Calculated properties

crystal; symmetry; system; theory; remark; result
Cl atom elimination from SiCl(OSiH3) upon gas-phase electron capture to leave the Si(OSiH3)⁻ anion; -; -; ωB97M-V//ωB97X-D3(BJ); not checked against measurements; thermochemical reaction threshold ΔE(0 K) 4.10 eV
low-density amorphous InGaZnO4 (4.75 g/cm³); -; "O atom (bonded to 1 In, 1 Ga and 1 Zn; 3.32 Å from the defect) at interstitial H (charge +1; as a hydroxyl; nearest metals Ga at 2.2 Å, Zn at 2.3 Å, Zn at 2.4 Å, In at 3.1 Å and Ga at 3.1 Å)"; r2SCAN meta-GGA; "such values missed their lab check; a learned potential made the glass; includes a lasting rearrangement of the glass"; "¹⁷O NMR quadrupolar coupling parameter C_Q 5.15 MHz; electric field gradient asymmetry parameter 0.30"
SiCl3F/CoSi2(111) (Si-terminated); -; -; detailed balance with unit sticking on optB88-vdW//rev-vdW-DF2; the same calculation in rev-vdW-DF2 missed its lab check on binding energies; "log10 of the desorption rate constant in s⁻¹ at 200 °C 11.4; log10 of the desorption rate constant in s⁻¹ at 300 °C 12.1; log10 of the desorption rate constant in s⁻¹ at 400 °C 12.6"
(0001) face of α-quartz (SiO2) carrying 9.7 geminal silanol groups per square nanometre; -; ordered monolayer of the silanetriol C8H20O3Si (O-H* + R-Si(OH)3 → O-Si(OH)2R* + H2O, R = octyl), coverage 3.25 molecules nm⁻², 2 per surface cell; BEEF-vdW on rev-vdW-DF2 geometries; "this kind of calculation missed its lab check; such changes were mostly too negative; the silanes aren't cross-linked"; Φ_coated − Φ_uncoated (step in E_vac at zero band bending) -0.39 eV
gaseous Si(NMe2)2(NEtMe)⁺; -; cation of: bis(dimethylamido)(ethylmethylamido)silicon; ωB97M-V//ωB97X-D3(BJ); -; multiplicity of the most stable spin state 1
vacant O site in amorphous In–Ga–Zn oxide (In:Ga:Zn = 3:1:2); -; averaged across sites; DD-PBE0 + transition-state theory with r²SCAN prefactors; "a learned potential made the glass; not checked against measurements"; "log10 of the vacancy jump rate in Hz at 100 °C, lowest-barrier jump, charge state +2 4.0; log10 of the vacancy jump rate in Hz at 250 °C, lowest-barrier jump, charge state +2 6.5; log10 of the vacancy jump rate in Hz at 400 °C, lowest-barrier jump, charge state +2 8.0"
a rearranged form of bare β-Ga2O3(010), after adsorbing 10.2 HBr per nm²; -; 1.37 nm² cell; RPBE//r²SCAN+rVV10; a rebuilt layer, which a real surface needn't reach; ΔV_vac relative to the unmodified surface, referenced to the bulk-like potential in the slab interior 0.26 eV
interstitial N in a TiN(001)/m-HfO2(010)/TiN(001) stack with an excess of 3.7 O per nm²; -; separation of 1.7 Å from the electrode's top atomic plane facing interface 1, areal concentration 9.4×10¹³ cm⁻²; DFT (PBEsol); one site in one model; "defect-induced gain in Bader electrons of the electrode -1.16; Bader effective charge of the N atom (negative = electrons gained) -1.29 e"
Ta(NH3)F3 adsorbate on an ε-TaN(10-11) slab with N termination; -; -; RPBE//rev-vdW-DF2; the same calculation in rev-vdW-DF2 missed its lab check; ΔEf [Ta(s), HF(g), NH3(g), H2(g) reference] -5.20 eV
gaseous SnF2(NH2)2⁺; -; doublet, cation of: diamidodifluorotin; ωB97X-D3(BJ); -; "net atomic charge of tin in the Hirshfeld scheme 0.98 e; Hirshfeld charge on each F atom -0.23 e; minimum Hirshfeld charge of any NH2 ligand 0.04 e; maximum Hirshfeld charge among the amido ligands 0.44 e; Hirshfeld spin population on the Sn atom 0.04; Hirshfeld spin population per F atom 0.00"
clean W(110) single-crystal surface; -; ordered monolayer of the phosphonic acid C12H24F3O3P (R-PO(OH)2 → RPO3H* + ½ H2, R = 12,12,12-trifluorododecyl), coverage 4.72 molecules nm⁻², 1 per surface cell; r²SCAN+rVV10 on rev-vdW-DF2 geometries; not checked against measurements; "grafting energy per molecule from the vapour onto the ungrafted surface (favourable when negative) -4.10 eV; work function of the bare surface 5.02 eV"
NiCp adsorbed on Ni-terminated δ-Ni2Si(100) (axes b < a < c); -; -; rev-vdW-DF2; -; "closest Ni(ads)–Si(surf) contact 2.28 angstrom; shortest adsorbate-surface Ni-Ni bond length 2.43 angstrom; closest C(ads)–Ni(surf) contact 2.06 angstrom; maximum C-C bond length within the adsorbate 1.48 angstrom; maximum Ni-C bond length within the adsorbate 2.15 angstrom"
CH3CH(CH)NC(CH3)NCH(CH3)CH3/CoAl(110) with mixed Al/Co termination; -; -; optB88-vdW//rev-vdW-DF2; "the same calculation in rev-vdW-DF2 missed its lab check; the program warned about an electronic state"; formation energy taking CH4(g), NH3(g) and H2(g) as reference states 5.64 eV
excess fluorine atom in a-Ti42Si8N50; -; single supercell, lowest-energy position, d(Ti) = 2.10, 2.17, 2.17, 2.46 Å; r2SCAN meta-GGA; "a most stable site has a host atom moved to another place, and a lower one may have been missed; a learned potential made the glass"; "ν_min of the three F modes (host fixed) 221 1/cm; frozen-host F vibrational frequency ν2 (second of three in ascending order) 317 1/cm; ω_max of the three F vibrational modes in the frozen-host approximation 365 1/cm"
gaseous GeH2(NMe3); -; name: dihydrido(trimethylamine)germanium; ωB97X-D3(BJ); -; "central atom–ligand distance d(Ge–H) 1.596 angstrom; Ge–N interatomic distance 2.148 angstrom; bond angle ∠(H–Ge–H) 93 °; H–Ge–N valence angle 88 °"
scission of surface-bound CCCCC into surface-bound CCCC and a carbon adatom on Ru(0001); -; -; harmonic transition-state theory on r²SCAN+rVV10//rev-vdW-DF2; the same calculation in rev-vdW-DF2 missed its lab check on barriers; "log10 of the forward rate constant in s⁻¹ at 200 °C 2.2; log10 of the forward rate constant in s⁻¹ at 300 °C 4.1; log10 of the forward rate constant in s⁻¹ at 400 °C 5.4; log10 of the site-normalized backward rate constant in s⁻¹ at unit coverages, 300 °C 1.2"
interstitial O at the asymmetric 52.2° grain boundary (3 -4 0)/(2 -11 10) (Σ75) in fcc Ir; -; site ranked 16 of 132 from the most stable by a learned potential, 0.9 solute atoms per nm²; LAK + Landauer transport; the same calculation in r2SCAN missed its lab check on pure metals' clean boundaries; "additional specific resistance due to the solute 0.026 fΩ m²; area-specific resistance 0.642 fΩ m²; 1 − T̄ for electrons incident from the (3 -4 0) grain (T̄ = mean transmission probability) 56.4 %; 1 − T̄ for electrons incident from the (2 -11 10) grain (T̄ = mean transmission probability) 55.7 %; Landauer–Büttiker conductance per unit area 0.8738 ×10¹⁵ S/m²"
Si; Fd-3m; uniaxial tension along [100] superimposed on a constant hydrostatic pressure of 8 GPa, other stress components relaxed, stress and strain relative to the hydrostatic state; r2SCAN meta-GGA; -; "transverse strain perpendicular to the loading direction and to [010] at 1% tensile strain -0.3 %; transverse strain perpendicular to the loading direction and to [010] at 2.5% tensile strain -0.8 %; transverse strain perpendicular to the loading direction and to [010] at 5% tensile strain -1.5 %; transverse strain perpendicular to the loading direction and to [010] at 7.5% tensile strain -2.1 %; transverse strain perpendicular to the loading direction and to [010] at 10% tensile strain -2.7 %; transverse strain perpendicular to the loading direction and to [010] at 12.5% tensile strain -3.3 %"
uncovered (110) face of molybdenum; -; C atom (bonded to H, O and C, and to 2 Mo of the surface) of intact adsorbed butanal, areal coverage of 0.89 per square nanometer; r²SCAN on r²SCAN+rVV10 geometries; -; "Bader charge on C in the ground state 0.09 e; net Bader charge of the core-ionized carbon atom, core-hole charge included -0.71 e; adsorbate Bader electron gain in the core-hole state (overstates charge transfer) 0.72"
monoclinic ZrO2; -; F(O) defect, Wyckoff position 4e, coordinated by 3 Zr and 1 O at an average distance of 2.21 Å; r2SCAN meta-GGA; -; "shortest F–Zr separation, defect charge 0 2.14 angstrom; magnitude of the F displacement from its lattice site for defect charge 0 0.10 angstrom"
isolated neutral Cd–Ta diatomic system; -; lowest electronic state found, relative to the separated-atom limit; scalar-relativistic MP2; "not checked against measurements; lacks spin-orbit coupling, which matters here"; "interatomic potential energy U(r) at r = 1.1 Å 162.4 eV; interatomic potential energy U(r) at r = 1.2 Å 105.1 eV; interatomic potential energy U(r) at r = 1.3 Å 68.90 eV; interatomic potential energy U(r) at r = 1.4 Å 45.56 eV; interatomic potential energy U(r) at r = 1.5 Å 30.40 eV; interatomic potential energy U(r) at r = 1.6 Å 20.46 eV"
•N=Si2 center near the interface of Si3N4 on Si(001); -; a-Si3N4 side of interface 1, d = 3.1 Å; HSE06 hybrid DFT; "one site in one model; shallow levels aren't counted"; thermodynamically stable charge state across the entire band gap of Si -1 e
PbTiO3 crystallized in a perovskite lattice; -; (001) film at +3% biaxial strain, space group Pmc21, pseudocubic axes a ≤ b; DFT (PBEsol); "the same calculation in r2SCAN+rVV10 missed its lab check; functionals give different space groups; the cell is polar, so this may be a frozen ferroelectric's response; r2SCAN+rVV10 missed a lab check of how strain shifts anatase's soft mode"; "frequency of the a-polarised soft phonon 72 1/cm; soft-mode frequency along the b axis 72 1/cm; soft TO mode frequency for E ∥ c 78 1/cm; fractional soft-mode contribution to ε_ion along a 0.44; soft-mode dielectric strength normalised to the sum over all polar phonons (E ∥ b) 0.44; ratio of the soft-mode dielectric strength to the ionic permittivity along c 0.64"
an O vacancy with added F near the interface of amorphous Al2O3 on amorphous InGaZnO4; -; 5.1 Å into the amorphous Al2O3 from interface 1; HISS; "one site in one model; not checked against measurements"; detachment energy of fluorine as a free atom, with the charge state staying at +1 7.38 eV
substitutional defect C_S in an unsupported 2H-WS2 sheet one monolayer thick; -; -; r²SCAN+rVV10; not checked against measurements; formation energy when neutral (from graphite and α-S) 3.81 eV
glassy Zn2SiO4; -; reaction Zn-O + H2O → Zn-OH + H-O of one molecule with one Zn-O bond, at one 2.09 Å bond picked for a low product, with the attacked Zn bonded to 4 O, and the leaving O to 1 Si and 2 Zn at angles of 97° and 137° to the bond; PBE0-D3(BJ) on r²SCAN+rVV10 geometries; "a learned potential made the glass; a higher saddle may lie on the way"; calculated Γ-point band gap of the cell at the transition state 4.90 eV
Al3Sc; Pm-3m; Ta substituting for Sc at the (111) antiphase boundary, R = 1/2[1-10]; r²SCAN (VASP); "not checked against measurements; the reference site may not be converged"; "segregation energy at the site closest to the fault plane (negative = bound) -0.492 eV; change in the fault energy per 1% of sites (of the Sc sites, estimated for a dilute random solution) -6.0 mJ/m²"
NH2 elimination from gaseous MoO(NH2)2⁺ yielding MoO(NH2)⁺; -; -; ωB97M-V//ωB97X-D3(BJ); not checked against measurements; dissociation energy (T = 0 K) 4.11 eV
ZnS; F-43m; interstitial H atom at an intrinsic stacking fault (ISF) on (111), defect charge of +1; HSE06 on r²SCAN geometries; "not checked against measurements; the reference site may not be converged"; minimum segregation energy over sites in the planar fault, for the side of the polar fault on which the defect has the lower energy, negative if bound to the fault -0.079 eV
FSG dielectric (SiOF) with [F] = 7 at.% (Si36F8O68); -; reaction Si-O + HF → Si-F + H-O of one molecule with one Si-O bond, for one 1.63 Å Si–O bond chosen for its low-energy transition state, attacked Si coordinated by 4 O, leaving O by 2 Si, Si–O–Si angle 132°; transition-state theory on r²SCAN+rVV10; "not checked against measurements; the glass is a bond-switching model; may be several orders of magnitude too high; the highest of 2 saddles; no tunnelling or back reaction"; "log10 rate coefficient (s⁻¹, molecule already at the bond, 25 °C) -5.3; log10 of the rate in s⁻¹, normalized per bond, at the equilibrium gas loading for 1 bar and 25 °C -5.4"
Br-substituted m-HfO2(-111), initially bare, with 3.1 O per nm² removed and 2 Br added for each; -; A = 1.31 nm² per surface cell; RPBE//r²SCAN+rVV10; -; ΔV_vac relative to the unmodified surface, referenced to the bulk-like potential in the slab interior 1.12 eV
amorphous mixed oxide of indium, gallium and zinc in the atomic proportions 2:1:1; -; "In atom (bonded to 4 O; 3.13 Å from the defect) at an O vacancy (charge +2; the missing O was bonded to 2 In and 1 Zn; nearest metals In at 2.2 Å, Zn at 2.4 Å, In at 2.4 Å, In at 3.1 Å and Zn at 3.2 Å)"; HSE06 on r²SCAN geometries; "such values missed their lab check, which had only other elements; a learned potential made the glass"; C_Q(¹¹⁵In) -207 MHz